Calculated properties

| Compound | Case | Functional | Remark | Result |
|---|---|---|---|---|
| W native oxide, modeled as a-WO3 with 4.1 OH/nm² | reaction O-H* + Ru(EtCp)2 → O-Ru(EtCp)* + EtCpH (Ru(EtCp)2 = bis(ethylcyclopentadienyl)ruthenium) at a full inhibitor layer of acetic acid (bound by AcOH + OH* → C2H3O2* + H2O; 3.4 per nm²), less one molecule per cell,, 1.46 nm² supercell | rev-vdW-DF2//r2SCAN+rVV10 | not checked against measurements; from a constrained structure, not a true saddle; its electronic state is in doubt; one patch of a glass that a learned potential made | transition-state energy relative to the adsorbed state 1.46 eV |
| H-Si(100) surface (2×1, 1 H on each dimer atom) | etch step (*O)(*Si)(*SiH)SiF + HF(g) → (*Si)(*SiH)SiF2···*OH (HF adding across the Si-O back bond; O inserted in one of its back bonds), 1.18 nm² surface cell | rev-vdW-DF2//r2SCAN+rVV10 | r2SCAN+rVV10 missed its lab check on barriers | ΔE‡ relative to the adsorbed reactants 1.05 eV; saddle-point energy relative to the separated-reactant asymptote 0.66 eV; backward barrier 0.32 eV |
| H-covered Ge(111) | reaction Si3H8(g) + H* → SiH3* + Si2H6(g) (exchange with a surface group; the two bonds swap partners) at a surface Ge atom, 1.25 nm² cell | RPBE//r2SCAN+rVV10 | not checked against measurements | forward reaction barrier from the adsorbed state 2.16 eV; ΔETS with reactants at infinite separation as reference 2.42 eV; activation energy of the reverse reaction starting from the adsorbed products 2.43 eV; overall reaction barrier, maximum energy rise from any state to a subsequent state, including product desorption 2.42 eV |
| clean Si0.75Ge0.25(001)-(2×1) surface | reaction GeH4(g) → GeH3* + H* (dissociative adsorption) at the two atoms of one dimer (bare Si and bare Si), 2.41 nm² surface cell | RPBE//r2SCAN+rVV10 | r2SCAN+rVV10 missed its lab check on barriers; one random arrangement of the alloy | forward reaction barrier from the adsorbed state 0.29 eV; ΔETS with reactants at infinite separation as reference 0.36 eV; reverse activation barrier Ea(rev) 2.11 eV; overall kinetic barrier (largest cumulative energy climb between any state and a later one) 0.36 eV |
| silanol-terminated alpha-quartz SiO2 (0001) surface, 9.7 OH nm⁻², all geminal | etch step (*O)SiF3 + HF(g) → *OH + SiF4(g) (HF breaking the last Si-O back bond, with a neighbouring group of the surface as the proton's relay; once the site has reacted with 1 HF), 1.44 nm² surface cell | rev-vdW-DF2//r2SCAN+rVV10 | r2SCAN+rVV10 missed its lab check on barriers; a higher saddle may lie on the way | intrinsic barrier from the adsorbed state 1.05 eV; saddle-point energy relative to the separated reactants 0.50 eV; Ea,rev (from the adsorbed products) 1.18 eV |
| RuAl(110) with 4.0 Br per nm² on its terrace | etch step *AlBr + *Br → AlBr2(g) (the Al is an adatom, and takes Br from the terrace), 1.00 nm² cell | rev-vdW-DF2//r2SCAN+rVV10 | not checked against measurements; its electronic state is in doubt; other bonds change too; r2SCAN+rVV10's magnetism here may be an artefact; the saddle may be that of another motion | activation energy 0.91 eV; Ea,rev (from the adsorbed products) 0.89 eV |
| hydrogen-covered Si(001)-(2×1) surface, apart from the reaction site, with one gallium atom directly underneath that site | reaction Cl* + H* → HCl(g) (recombinative desorption) at the two atoms of one dimer (Si-Cl and Si-H), 2.36 nm² surface cell | HSE06-D3(BJ)//r2SCAN+rVV10 | r2SCAN+rVV10 missed its lab check on barriers | activation energy 2.09 eV; activation energy of the reverse reaction starting from the adsorbed products 0.19 eV; overall reaction barrier, maximum energy rise from any state to a subsequent state, including product desorption 2.14 eV |
| alpha-AlF3 (01-12) slab with one surplus AlF3 formula unit on the surface | ligand transfer F* + SiCl4 → Cl* + SiFCl3, which hands Cl to the added Al atom (originally bonded to 5 F; already with 1 Cl in place of as many F), 1.92 nm² surface cell | HSE06-D3(BJ)//r2SCAN+rVV10 | r2SCAN+rVV10 missed its lab check on barriers; a lower path may exist; the barrier may be largely the molecule's release from another site | intrinsic barrier from the adsorbed state 1.28 eV; saddle-point energy relative to the separated reactants 0.65 eV; Ea,rev (from the adsorbed products) 1.60 eV; overall activation energy with desorption included, taken as the largest climb from any state to a later one 1.28 eV |